{"formula": "monoclinic C4 Mo1 W3", "sg": "#8", "xc": "r2SCAN", "bulk modulus [GPa]": 194}
{"formula": "TiRh2Ge2", "sg": "I4/mmm", "xc": "PET-OMat-S (machine-learned potential)", "bulk modulus [GPa]": 148}
{"formula": "trigonal S5 Te3 Zr4", "sg": "#156", "xc": "r2SCAN+D3(BJ)", "bulk modulus [GPa]": 32}
{"formula": "cubic Co1 Si1 V1", "sg": "#216", "xc": "PBEsol", "bulk modulus [GPa]": 208}
{"formula": "orthorhombic Fe1 Ir1 Si8", "sg": "#65", "xc": "PBEsol", "bulk modulus [GPa]": 158}
{"formula": "cubic Cu4 Rh1 Ti1", "sg": "#216", "xc": "PBEsol", "bulk modulus [GPa]": 189}
{"formula": "monoclinic Ra2 S2 Se1 Sr1", "sg": "#15", "xc": "PET-MAD-S 1.6+D3(BJ) (machine-learned potential)", "bulk modulus [GPa]": 47}
{"formula": "tetragonal Cd4 Mg1 Se5", "sg": "#119", "xc": "PBEsol", "bulk modulus [GPa]": 51}
{"formula": "CaNi2PdZn2", "sg": "P-3m1", "xc": "HSE03", "bulk modulus [GPa]": 78}
{"formula": "HgIn2Te2Se2", "sg": "P2", "xc": "optB88-vdW", "bulk modulus [GPa]": 29}
{"formula": "orthorhombic In1 Rh2 Y2", "sg": "#71", "xc": "PET-OMat-S (machine-learned potential)", "bulk modulus [GPa]": 98}
{"formula": "trigonal Al3 As3 S2 Se1 Si3", "sg": "#157", "xc": "PET-OMat-S+D3(BJ) (machine-learned potential)", "bulk modulus [GPa]": 37}
{"formula": "rhombohedral Au1 Bi2 Ga1", "sg": "#160", "xc": "PBEsol", "bulk modulus [GPa]": 46}
{"formula": "orthorhombic B4 Mo1 Nb1 Ti2", "sg": "#38", "xc": "PBEsol", "bulk modulus [GPa]": 263}
{"formula": "hexagonal Al3 Ir2 Y1", "sg": "#191", "xc": "PBEsol", "bulk modulus [GPa]": 154}
{"formula": "Cd4ZnS2Se3", "sg": "Imm2", "xc": "Stillinger-Weber (force field)", "bulk modulus [GPa]": 61}
{"formula": "tetragonal Cu1 Ge1 Nb2", "sg": "#123", "xc": "MACE-MPA-0 (machine-learned potential)", "bulk modulus [GPa]": 186}
{"formula": "rhombohedral Ba1 O8 Sr1 Te2", "sg": "#148", "xc": "MACE-MPA-0+D3(BJ) (machine-learned potential)", "bulk modulus [GPa]": 45}
{"formula": "MgY2In", "sg": "Fm-3m", "xc": "PBEsol", "bulk modulus [GPa]": 57}
{"formula": "CaPtAuIn", "sg": "R3m", "xc": "PBEsol", "bulk modulus [GPa]": 57}
{"formula": "rhombohedral Bi1 Br6 Cs1 Li2", "sg": "#148", "xc": "PBEsol", "bulk modulus [GPa]": 12}
{"formula": "orthorhombic As5 In6 Sb1", "sg": "#25", "xc": "PBEsol", "bulk modulus [GPa]": 53}
{"formula": "orthorhombic Cu4 Ga1 La1", "sg": "#65", "xc": "PET-OMAD-S (machine-learned potential)", "bulk modulus [GPa]": 96}
{"formula": "orthorhombic In1 Ir1 S1", "sg": "#31", "xc": "PBEsol", "bulk modulus [GPa]": 133}